Computed values

- (NH₄)₂Fe(C₂O₄)Cl₃·2H₂O in P2₁/m: r²SCAN + spin-orbit coupling μ_orb of Fe (spins ∥ [1 0 0.86]) 0.024 Bohr magnetons, μ_orb of Fe (spins ∥ [−0.88 0 1]) 0.023 Bohr magnetons
- Sc₄MnPt₅ in P4/mmm: r²SCAN + spin-orbit coupling orbital magnetic moment of manganese with spins along c 0.008 Bohr magnetons, manganese orbital moment m_orb for S ∥ a 0.013 Bohr magnetons
- FeNi₁₄Al in Amm2: r²SCAN + spin-orbit coupling orbital magnetic moment of iron with spins along c 0.054 Bohr magnetons, orbital magnetic moment of iron with spins along the b axis 0.055 Bohr magnetons
- ScCrAl₅ in P4/mmm: r²SCAN + spin-orbit coupling orbital magnetic moment of chromium with spins along c -0.005 Bohr magnetons, chromium orbital moment m_orb for S ∥ a -0.005 Bohr magnetons
- Rb₂CrBr₂Cl₂ in Cmce: r²SCAN + spin-orbit coupling orbital magnetic moment of chromium with spins along c -0.007 Bohr magnetons, orbital magnetic moment of chromium with spins along the b axis -0.007 Bohr magnetons
- TiCoRuGe in F-43m: r²SCAN + spin-orbit coupling orbital magnetic moment of cobalt with spins along c 0.040 Bohr magnetons, cobalt orbital moment m_orb for S ∥ a 0.038 Bohr magnetons
- RhPd₅Pt₆ in Immm: r²SCAN + spin-orbit coupling orbital magnetic moment of rhodium with spins along the b axis 0.073 Bohr magnetons, rhodium orbital moment m_orb for S ∥ a 0.047 Bohr magnetons
- Fe2PtCu in P4/mmm: r²SCAN + spin-orbit coupling orbital magnetic moment of iron with spins along c 0.069 Bohr magnetons, orbital magnetic moment of copper with spins along c 0.004 Bohr magnetons, iron orbital moment m_orb for S ∥ a 0.065 Bohr magnetons, copper orbital moment m_orb for S ∥ a -0.001 Bohr magnetons